Computed values

- GaAlZnCu2 (space group Fmm2, No. 42): OFR2 near-Fermi-level density of states (DOS, window half-width ≈ 0.4 eV) 0.263 states/eV per atom
- ZnAuHf4C2 (space group P-6m2, No. 187), neutral zinc vacancy (VZn), 32-atom cell: r2SCAN+SOC near-Fermi-level density of states (DOS, window half-width ≈ 0.4 eV) 0.551 states/eV per atom
- Al9CoMoNb (space group P312, No. 149): r²SCAN lattice constant a 4.888 Å, c-axis lattice parameter 8.702 Å
- Al5Mo (space group C2/c, No. 15), lead on the molybdenum site (PbMo), 1 in 6: rev-vdW-DF2 near-Fermi-level density of states (DOS, window half-width ≈ 0.4 eV) 0.375 states/eV per atom
- rock salt PbSe (space group Fm-3m, No. 225), sodium on the lead site (NaPb), 6.25% Na: SOGGA computed electronic gap between occupied and empty levels 0.000 eV
- Ni7Ge4 (space group P-6m2, No. 187), neutral germanium vacancy (VGe) (10-fold site), 33-atom cell: r²SCAN mean radial displacement of the defect's first coordination shell (positive outward) -0.075 Å, largest displacement of a host atom 1.134 Å
- Zn2BeSTe2 (space group P63mc, No. 186), (10-10) facet, 6.9 Å film: MACE-MPA-0 (machine-learned potential) surface energy γ 0.17 J m-2
- V3Ti5C4 (space group Cm, No. 8), neutral vanadium vacancy (Vac(V)) (site 2 of 3), 36-atom cell: GGA-PBEsol near-Fermi-level density of states (DOS, window half-width ≈ 0.4 eV) 0.741 states/eV per atom
- CoPd5As (space group P4/mmm): r²SCAN near-Fermi-level density of states (DOS, window half-width ≈ 0.4 eV) 0.419 states/eV per atom, largest single-site spin moment (m_max) 2.481 μ_B
- ZnCaP (space group C2/m, No. 12), (110) facet, 7.4 Å film: GGA-PBEsol surface energy γ 1.12 J m-2
- TiOCl (space group Pmmn), sheet, 2 layers: rev-vdW-DF2 workfunction 5.39 eV
- K2TlCsS2 (space group Pmn21, No. 31): HSE (remark: doubtful: it includes the strain energy of another functional's geometry) enthalpy of formation -0.92 eV per atom
- PtNbGe (space group P-6m2, No. 187), neutral niobium vacancy (VNb), 36-atom cell: r²SCAN mean radial displacement of the defect's first coordination shell (positive outward) -0.013 Å, largest displacement of a host atom 0.201 Å
- ordered Mn2FeGe0.5Si0.5 (space group P-4m2, No. 115), neutral germanium-on-manganese antisite (GeMn) (site 1 of 3), 32-atom cell, from the pure elements: r2SCAN+rVV10 energy of formation 0.07 eV
- Pb7SSe5Te (space group Cm, No. 8): r²SCAN lattice constant a 7.593 Å, b lattice parameter 4.384 Å, c-axis lattice parameter 25.17 Å
- Ta2Hf5C7 (space group P-1, No. 2), neutral tantalum-on-hafnium antisite (TaHf) (site 2 of 3), 28-atom cell, from the pure elements: r2SCAN+SOC (remark: doubtful: it includes the strain energy of another functional's geometry) energy of formation 0.85 eV